According to DFT-r2SCAN, Nb2RuPtSn2 (space group I-42d) has a formation energy of -0.53 eV per atom.
At the DFT-r2SCAN level, CoPt₆Al (space group P4/mmm, #123) shows a formation energy of -0.41 eV per atom.
According to r2SCAN+rVV10, CaYCuTe₂Se (space group Cmcm, #63) has a formation energy of -1.47 eV per atom.
At the DFT-r2SCAN level, Ni₈Pt₂Ge (space group C2/m, #12) shows a formation energy of -0.11 eV per atom.
At the DFT-r2SCAN level, MnAuZn₃ (space group Cmcm, #63) shows a formation energy of -0.15 eV per atom.
At the DFT-r2SCAN level, Ti₄Ir₅Al (space group P4/mmm, #123) shows a formation energy of -0.90 eV per atom.
According to DFT-r2SCAN, Nb₂VS₄ (space group C2/m, #12) has a formation energy of -1.33 eV per atom.
According to DFT-r2SCAN, HfZrMoRh (space group P4mm, #99) has a formation energy of -0.50 eV per atom.
At the r2SCAN+U+rVV10 level, Cr₂O₂ClF (space group Pmm2, #25) shows a formation energy of -2.27 eV per atom.
According to DFT-r2SCAN, CaY₂Al₉ (space group R3̄m, #166) has a formation energy of -0.36 eV per atom.
At the r2SCAN+rVV10 level, Rb3La2NpTe6 (space group C2/m) shows a formation energy of -1.64 eV per atom.
According to r2SCAN+rVV10, NaLaCdBr6 (space group P-31c) has a formation energy of -1.71 eV per atom.